| Compound | Space group | Case | Functional | Remark | Result |
|---|---|---|---|---|---|
| pre-reaction adduct of Ir(Me-amd)(CO) and HI on the gas-phase oxidative-addition path to IrH(Me-amd)I(CO) | - | singlet; Me-amd: N,N'-dimethylacetamidinate | ωB97X-D3(BJ) | - | r_I–H (bond cleaved in the reaction) 1.62 angstrom; MBO of the I–H bond that breaks in the reaction 0.93; r(Ir–I) for the bond made in the reaction 2.56 angstrom; Mayer bond order of the new Ir–I bond made by the reaction 0.67; r(Ir–H) for the bond made in the reaction 3.35 angstrom; Mayer bond order of the new Ir–H bond made by the reaction 0.03 |
| amorphous SiO_x network with stoichiometry x = 1.75 (represented by Si40O70) | - | reaction Si-Si + HBr → Si-Br + H-Si of one molecule with one Si-Si bond, typical 2.32 Å Si–Si bond, attacked Si bonded to 3 O and 1 Si, leaving Si to 2 O and 2 Si at angles 106°, 106°, 117° to the bond, in the product | r2SCAN+rVV10 | the glass is a bond-switching model; other bonds change too | d(Si_attacked–Si_leaving) 3.08 angstrom; distance from the molecule-derived Br to the attacked Si site 2.32 angstrom; d(Br_molecule–H_transferred) 2.66 angstrom; distance between the leaving Si and the transferred H 1.52 angstrom |
| amorphous-phase Ga2O3 | - | O atom (bonded to 4 Ga; 2.61 Å from the defect) at an O vacancy holding one H (charge -1; as H on metal; the missing O was bonded to 3 Ga; nearest metals Ga at 1.4 Å, Ga at 1.5 Å, Ga at 2.6 Å, Ga at 2.8 Å and Ga at 3.4 Å) | r2SCAN | such values missed their lab check; a learned potential made the glass; the structure isn't a minimum in HSE06; metals trap two of the electrons | NQCC C_Q for ¹⁷O 2.94 MHz; η (EFG) 0.86 |
| reaction TiF4(g) + 3/2 Si2H6(g) → TiSi2(s) + SiF4(g) + 9/2 H2(g) | - | - | RPBE//rev-vdW-DF2 | this method missed its lab check, putting depositions too far uphill | ΔE_elec of reaction -0.69 eV; Gibbs reaction energy at 200 °C, all gases at 1 bar each -2.02 eV; Gibbs reaction energy at 300 °C, all gases at 1 bar each -2.27 eV; Gibbs reaction energy at 400 °C, all gases at 1 bar each -2.52 eV |
| amorphous Ga-Zn oxide (Ga:Zn = 1:1) | - | O atom (bonded to 2 Ga and 1 Zn; 2.70 Å from the defect) at an O vacancy (charge 0; the missing O was bonded to 2 Ga and 1 Zn; nearest metals Ga at 1.2 Å, Ga at 1.6 Å, Zn at 2.1 Å, Zn at 2.8 Å and Ga at 3.2 Å) | r2SCAN | not checked against measurements; a learned potential made the glass; with the core hole its sign may differ | O 1s binding energy shift in the initial-state approximation, relative to the O mean in the pristine film -0.05 eV; initial-state O 1s core-level binding energy shift relative to the same atom in the defect-free structure -0.12 eV |
| α-Al2O3 | R-3c | C on Al's site next to La on Al's site, charge 0, spin 1/2, about C1 symmetry, nucleus: La with 10 O at 2.11 to 2.97 Å, part of the defect, 3.17 Å from the atom with the most spin | PBEsol on HSE06 geometries | - | site spin magnetisation (Voronoi-cell integration) 0.008 electrons |
| atomic I adsorbed on Ni/Si-terminated NiSi(111) precovered with 5.2 I per nm² | - | 1.16 nm² cell | rev-vdW-DF2 | this method missed its lab check on clean surfaces; the layer rearranges into a higher form than its reference, and a lower one may exist | adsorption energy, with more negative values meaning stronger binding -1.85 eV; adsorption energy penalty vs. the clean surface (positive = weaker binding) 0.95 eV |
| tantalum nitride | Fm-3m, cubic | freestanding 1.32-nm-thick (100)-oriented thin film, 6-atomic-layer film with current flowing along [001] at 300 K | RPBE on rescaled r2SCAN geometries | not checked against measurements | ballistic conductance per unit width at E − EF = -0.2 eV 17.5 G₀/nm; ballistic conductance per unit width at E − EF = -0.1 eV 16.7 G₀/nm; ballistic conductance per unit width at E − EF = +0.1 eV 16.6 G₀/nm; ballistic conductance per unit width at E − EF = +0.2 eV 16.6 G₀/nm |
| the reaction Co(tmeda)Cl2* → Co(tmeda)Cl* + Cl* on Si-terminated CoSi2(111) precovered with 8.1 Cl per nm² | - | 1.49 nm² cell, tmeda: tetramethylethylenediamine | rev-vdW-DF2 | this method missed its lab check on clean surfaces' barriers; the barrier may be far too high, as the path may not begin at the reactant's lowest pose; the surface itself rearranges; only an estimate, as no saddle converged | apparent activation energy relative to the gas-phase reactant 0.97 eV |
| hexagonal lanthanum oxide | - | pair made of F on the O site and Ge on the La site, charge -1, spin 1/2, on the O site with 4 La at a mean 2.39 Å, about C1 symmetry, nucleus: O with 1 Ge at 1.93 Å and 3 La at 2.37 to 2.56 Å, 1.93 Å from the atom with the most spin | HSE06 | this charge is never the stable one | ¹⁷O isotropic hyperfine coupling constant -8.31 MHz; axial component of the ¹⁷O hyperfine tensor, (A∥ − A_iso)/2 -10.3 MHz; eQV_zz/h at the ¹⁷O nucleus -2.67 MHz; quadrupole asymmetry parameter 0.45; site spin magnetisation (Voronoi-cell integration) 0.073 electrons; local s-channel spin population (PAW-sphere projection) 0.001 electrons |
| amorphous In-Ga-Zn oxide (In:Ga:Zn = 5:1:6) | - | O atom (bonded to 3 In; 2.62 Å from the defect) at interstitial H (charge -1; as H on metal; nearest metals In at 1.8 Å, In at 1.9 Å, In at 2.8 Å, Ga at 3.1 Å and In at 3.5 Å) | r2SCAN | not checked against measurements; a learned potential made the glass; usually not the lowest form at this charge; includes a lasting rearrangement of the glass; without the cell's charged background, about 0.2 eV higher per unit of positive charge; with the core hole its sign may differ | O 1s binding energy shift in the initial-state approximation, relative to the O mean in the pristine film -0.82 eV; initial-state O 1s core-level binding energy shift relative to the same atom in the defect-free structure -0.23 eV |
| monoclinic HfO2 | P21/c | Nb on Hf's site next to Sn on Hf's site, charge 0, spin 1/2, about C1 symmetry | r2SCAN on HSE06 geometries | - | summed spin population Σρ(Hf) 0.04 electrons; summed spin population Σρ(Nb) 0.72 electrons; summed spin population Σρ(O) 0.20 electrons; summed spin population Σρ(Sn) 0.03 electrons |
| indium gallium oxide (amorphous, 2 In per 1 Ga) | - | Ga atom (bonded to 5 O at 1.85 to 2.03 Å), quenched sample no. 6, free of defects | r2SCAN | such values missed their lab check; a learned potential made the glass | quadrupole interaction constant C_Q of the ⁷¹Ga nucleus 9.8 MHz; η (EFG) 0.07 |
| gaseous SbCl2(OSiMe3) | - | name: dichloro(trimethylsiloxo)antimony | binary-encounter-Bethe (BEB) theory on G0W0 levels//ωB97X-D3(BJ) | not checked against measurements | σ_ion (total, electron impact, 100 eV) 24.5 Å²; σ_ion (total, electron impact, 200 eV) 18.9 Å²; σ_ion (total, electron impact, 500 eV) 10.9 Å²; σ_ion (total, electron impact, 1000 eV) 6.52 Å² |
| gas-phase TS for protolytic formation of Ta(OH)2F3 from Ta(OH)F4 and H2O with release of HF | - | via the spin-singlet route | ωB97X-D3(BJ) | - | imaginary frequency magnitude 77 cm-1; sum of Hirshfeld charges on the atoms of the first reactant -0.04 e |
| H2O* dissociation to OH* + H* on CO/Mo(321) with 9.0 CO species/nm² | - | 1.11 nm² of surface per periodic cell | optB88-vdW//rev-vdW-DF2 | the same calculation in rev-vdW-DF2 missed its lab check on clean surfaces' barriers; the layer has a lower arrangement that the search missed; the layer rearranges into a higher form than its reference, and a lower one may exist; the search may have missed a lower arrangement of the layer; any barrier to entering the layer is left out | apparent activation energy relative to the gas-phase reactant -0.11 eV |
| monoclinic zirconia | - | pair made of Al on the Zr site and Ta on the Zr site, charge +1, spin 1/2, about C1 symmetry, nucleus: Zr with 7 O at 2.04 to 2.31 Å, 2.31 Å from the atom with the most spin | r2SCAN on HSE06 geometries | a lower, rearranged state exists | ⁹¹Zr quadrupole coupling constant CQ -35.4 MHz; site spin magnetisation (Voronoi-cell integration) -0.013 electrons |
| cubic calcium fluoride | - | pair made of O on the F site and O on the F site, lowest-energy configuration for each charge state | r2SCAN | not checked against measurements | relaxation volume ΔV_rel of the +2 charge state, Fermi energy at the valence band edge 14.6 Å^3; defect relaxation volume in charge state +2 at EF = E_CBM 36.1 Å^3 |
| 3C-SiC | F-43m | Te on Si's site next to a vacancy of Si, in the lowest form on its migration path | PBEsol | depends on the cell's size; not checked against measurements | lowest principal value of the force dipole tensor at defect charge q = 0 (positive when it dilates the crystal) -27.1 eV; P2 (q = 0), elastic dipole tensor eigenvalue with P1 ≤ P2 ≤ P3 (positive for expansion) 5.1 eV; largest principal value of the elastic dipole tensor in charge state 0 (positive for lattice expansion) 11.6 eV |
| isolated slab of 6 cation layers cleaved from bulk rutile SnO2 (P42/mnm) along the (110) plane | - | (2×1) surface supercell, unpassivated, 1 Zn_Sn + 1 V_O per 43 Å², dopants in the central layers | PBEsol on r2SCAN+rVV10 geometries | not checked against measurements | solution energy (taking up wurtzite ZnO and giving off rutile SnO2) 2.095 eV per Zn; absolute value of the change in the vacuum potential jump on dopant incorporation 0.00 eV |
| an adlayer of atomic C on Al-terminated D023-ZrAl3(110) | - | 1.47 nm² cell | optB88-vdW//rev-vdW-DF2 | not checked against measurements | mean energy of formation per adsorbate from CH4(g) and H2(g) at 0.7 per nm² 1.85 eV |
| Ru(0001), with a quarter layer of O in hcp hollows (2×2) | - | band of the skeletal bend at C bonded to three C, Pt and Ru (mixed with the rock of CH2 bonded to C and Ru; skeletal bend at CH bonded to two C and Pt; the 4th highest in wavenumber of 4 such; one mode per cell) at the reacting site after the step Pt(MeCp)Me3 → C9H15Pt* + H* (Pt(MeCp)Me3 dissociates at a C-H bond of the ring's methyl), 1.0 nm² cell | PBEsol | such values missed their lab check in r2SCAN+rVV10; the product may have lower forms | ν̃_harm 396 cm-1 |
| Ni2Al3 | P-3m1 | Rh migration by the vacancy mechanism, on Ni's site, paired with a vacancy of Ni | r2SCAN | this method missed its lab check | activation energy for diffusion with a frozen-in vacancy concentration 2.69 eV |
| H* on Si-terminated MnP-type RhSi(011), axes b < a < c, pre-covered by 10.1 F/nm² | - | 1.58 nm² of surface per periodic cell | rev-vdW-DF2 | the surface itself rearranges; the layer rearranges into a lower form than its reference; the layer has a lower arrangement that the search missed; may include a further rebuilding of the surface | closest H(ads)–Rh(surf) contact 1.73 angstrom |
| low quartz SiO2(10-10) with 7.6 vicinal silanols per square nanometre | - | etch step (*O)2SiF2 + HF(g) → (*O)SiF3 + *OH (HF breaking the Si-O back bond, with a neighbouring group of the surface as the proton's relay; once the site has reacted with 1 HF), computational cell spanning 1.31 nm² in the surface plane | HSE06-D3(BJ)//r2SCAN+rVV10 with a ωB97M-V cluster correction | r2SCAN+rVV10 missed its lab check on barriers | activation energy Ea with respect to the adsorbed reactant state 1.33 eV; TS energy relative to isolated reactants 0.63 eV; backward barrier 1.03 eV |
| indium gallium oxide (amorphous, 1 In per 2 Ga) | - | O atom (bonded to 2 In and 1 Ga; 3.95 Å from the defect) at interstitial H (charge +1; as a hydroxyl; nearest metals Ga at 2.5 Å, Ga at 2.7 Å, Ga at 2.7 Å, In at 2.7 Å and Ga at 3.3 Å) | r2SCAN | not checked against measurements; a learned potential made the glass; without the cell's charged background, about 0.2 eV higher per unit of positive charge; with the core hole its sign may differ | O 1s binding energy shift in the initial-state approximation, relative to the O mean in the pristine film -0.54 eV; initial-state O 1s core-level binding energy shift relative to the same atom in the defect-free structure 0.04 eV |
| indium gallium oxide (amorphous, 1 In per 1 Ga) | - | O atom (bonded to 1 In and 2 Ga at 1.82 to 2.22 Å), quenched sample no. 6, free of defects | HSE06 on r2SCAN geometries | such values missed their lab check; a learned potential made the glass | NQCC C_Q for ¹⁷O 5.02 MHz |
| wurtzite AlN | P63mc | Sc on Al's site next to Si on Al's site, charge +1, C1 symmetry, atom: the defect's Si, with 4 N as neighbours | PBEsol at r2SCAN's lattice | - | Einstein wavenumber ν̃_E in the stiffest direction with the remaining atoms held fixed 563 cm-1 |
| beta-silicon nitride | - | interstitial Fe atom, neutral charge state, spin magnetic moment 2 μB | r2SCAN | rough, as an atom is too loosely held to be harmonic | on-site force constant of Fe along the softest direction 1.8 eV/Å²; on-site force constant of Fe along the intermediate principal axis 1.8 eV/Å²; largest eigenvalue of the on-site force-constant matrix of Fe 2.3 eV/Å² |
| gaseous SiMe2 | - | name: dimethylsilicon | binary-encounter-Bethe (BEB) theory on G0W0 levels//ωB97X-D3(BJ) | not checked against measurements | σ_ion (total, electron impact, 10 eV) 0.477 Å²; σ_ion (total, electron impact, 12 eV) 1.12 Å²; σ_ion (total, electron impact, 15 eV) 2.28 Å²; σ_ion (total, electron impact, 20 eV) 4.88 Å²; σ_ion (total, electron impact, 30 eV) 8.17 Å²; σ_ion (total, electron impact, 50 eV) 10.4 Å² |
| Si3H8* → SiH3SiH2SiH2* + H* on the Si-terminated tetragonal MoSi2(112) surface with 1.8 C6H6/nm² preadsorbed | - | 1.65 nm² of surface per periodic cell | RPBE//rev-vdW-DF2 | any barrier to entering the layer is left out | apparent activation energy relative to the gas-phase reactant 1.07 eV |
| the gas-phase dissociation Nb(SiMe3)Cl4⁻ → Nb(SiMe3)Cl3⁻ + Cl | - | - | ωB97M-V//ωB97X-D3(BJ) | not checked against measurements | dissociation energy at 0 K 3.67 eV |